Task: estimate the r2SCAN result for hexagonal GdPdAl (remark: the magnetic order is undecided).
Answer: net magnetic moment 2.46 μB/atom